{"compound": "NbRhP", "space_group": "#62", "method": "TPSS", "density of states within about 0.4 eV of the Fermi energy [states/eV per atom]": 0.617}